First-principles data

Crystal & Space group & Case & Functional & Remark & Result \\
\hline
C₆NbTi₅ (010) & C2/m & 9.2 Å slab & GGA-PBEsol & - & density of states within about 0.2 eV of the Fermi level 0.430 states/eV per atom \\
PdRh₄Ti₅ (110) & P4/mmm & 8.2 Å slab & r²SCAN & - & density of states within about 0.2 eV of the Fermi level 0.869 states/eV per atom \\
TaRhCoZn & I-4m2 & (100) surface, 4.0 Å film & GGA-PBEsol & - & density of states within about 0.2 eV of the Fermi level 0.813 states/eV per atom \\
Co₅Ga₆Ni & - & (010)-oriented slab, ~12 Å slab cut parallel to {110} of the cubic parent structure, with Rh occupying the outermost Co sites & HSE06 & - & density of states within about 0.2 eV of the Fermi level 0.234 states/eV per atom \\
AgBaSn (100) & P4/nmm & 4.9 Å slab & HSE06 & doubtful & density of states within about 0.2 eV of the Fermi level 0.373 states/eV per atom \\
Al₂CuSc₃ & P4/mmm & - & WC & - & density of states within about 0.2 eV of the Fermi level 0.700 states/eV per atom \\
AuPt₂Sr₄ & R3̄m & - & LDA & - & density of states within about 0.2 eV of the Fermi level 0.582 states/eV per atom \\
Al₂PtYZn (100) & I4mm & 6.1 Å slab & HSE06 & doubtful & density of states within about 0.2 eV of the Fermi level 0.548 states/eV per atom \\
Al₃Hf₃Pd₂Rh & - & (101̄0)-oriented slab, around 12 Å in thickness, indices relative to the ordered structure's axes, outermost Pd exchanged for Li & HSE06 & - & density of states within about 0.2 eV of the Fermi level 0.600 states/eV per atom \\
AgIn₅ (110) & P4/mmm & 4.6 Å slab & r²SCAN & - & density of states within about 0.2 eV of the Fermi level 0.564 states/eV per atom \\
Se₅TaTeZr₂ & Cm & freestanding sheet, thickness of 2 layers & optPBE-vdW & - & density of states within about 0.2 eV of the Fermi level 0.407 states/eV per atom \\
GeHf (001) & Fm3̄m & 5.4 Å slab & optB88-vdW & - & density of states within about 0.2 eV of the Fermi level 0.365 states/eV per atom \\
InRu₃Sc₂ (100) & Cmmm & 4.4 Å slab & GGA-PBEsol & - & density of states within about 0.2 eV of the Fermi level 1.368 states/eV per atom \\
Au₄Cu (101) & I4/mmm & 11.3 Å slab & GGA-PBEsol & - & density of states within about 0.2 eV of the Fermi level 0.303 states/eV per atom \\
Ba₅Mg (110) & C2/m & 8.3 Å slab & HSE06 & - & density of states within about 0.2 eV of the Fermi level 1.239 states/eV per atom \\
HfIrMnRh (110) & F4̄3m & 4.4 Å slab & HISS & - & density of states within about 0.2 eV of the Fermi level 0.326 states/eV per atom; spin polarisation near the Fermi level 11.75 %; largest spin moment on one atom 4.425 μB \\
Sn₂Te₃ & R3̄m & freestanding sheet, thickness of 2 layers & r²SCAN+rVV10+SOC & doubtful & density of states within about 0.2 eV of the Fermi level 0.485 states/eV per atom \\
Ni₂Sn₃ (0001) & R3̄c & 10.9 Å slab & r²SCAN & - & density of states within about 0.2 eV of the Fermi level 0.596 states/eV per atom \\
Ag₂PdY₃ & P4/mmm & - & optB86b-vdW & - & density of states within about 0.2 eV of the Fermi level 0.732 states/eV per atom \\
F₆InPt & C2/m & freestanding sheet, thickness of 2 layers & MVS & doubtful: the average over energy may be far from the value at the Fermi level itself, and can even change the other way & density of states within about 0.2 eV of the Fermi level 0.644 states/eV per atom \\
A15 Cr (111) & - & 6.8 Å slab & optB86b-vdW & - & density of states within about 0.2 eV of the Fermi level 1.222 states/eV per atom \\
CNbTi₂ (100) & C2/m & 9.9 Å slab & GGA-PBEsol & - & density of states within about 0.2 eV of the Fermi level 1.049 states/eV per atom \\
IrNiY₂ (010) & Amm2 & 7.7 Å slab & LDA & - & density of states within about 0.2 eV of the Fermi level 0.748 states/eV per atom \\
AuCZr₃ (110) & Cmcm & 12.9 Å slab & AM05 & - & density of states within about 0.2 eV of the Fermi level 0.704 states/eV per atom \\